DFT results

1. Ta<sub>14</sub>NbRh (Cmmm): r2SCAN resistivity times mean free path along worst axis 13.6 ×10⁻¹⁶ Ω m²
2. C<sub>12</sub>I<sub>4</sub>F<sub>6</sub> (P2<sub>1</sub>2<sub>1</sub>2): r2SCAN+rVV10 formation energy -0.4 eV per atom
3. Y<sub>12</sub>Fe<sub>6</sub>In (Im-3): r2SCAN electrons per atom (filled shells, In 5p) 2.7, band centre from the Fermi level (filled shells, In 5p) -1.50 eV
4. Pd<sub>7</sub>InBi<sub>2</sub> (I4/mmm): r2SCAN mean Bader basin volume (Pd) 18.3 Å³, mean Bader basin volume (In) 14.6 Å³, mean Bader basin volume (Bi) 22.5 Å³
5. Rb<sub>4</sub>N<sub>2</sub>Cl<sub>3</sub> (C2/c): r2SCAN+rVV10 shifted to the HSE06 gap calculated onset above band gap 0.04 eV, onset of direct absorption at 10 per μm 6.27 eV, direct absorption at 589 nm 0.020 per μm, efficiency of an ideal solar cell 0.5 μm thick by direct absorption 8.9 %
6. V<sub>3</sub>O<sub>4</sub>F<sub>2</sub> (P-1): r2SCAN+U mean Bader charge (V) 2.08 e, mean Bader charge (O) -1.17 e, mean Bader charge (F) -0.78 e
7. Sr<sub>2</sub>Pd<sub>3</sub>AuGa<sub>4</sub> (P-4m2): r2SCAN bulk modulus 85 GPa
8. LaBiSnO<sub>6</sub> (P-31c): r2SCAN electrons per atom (filled shells, Bi 6p) 1.1, band centre from the valence band top (filled shells, Bi 6p) -3.47 eV, electrons per atom (filled shells, Sn 5s) 0.6, band centre from the valence band top (filled shells, Sn 5s) -5.45 eV, electrons per atom (filled shells, Sn 5p) 0.9, band centre from the valence band top (filled shells, Sn 5p) -3.08 eV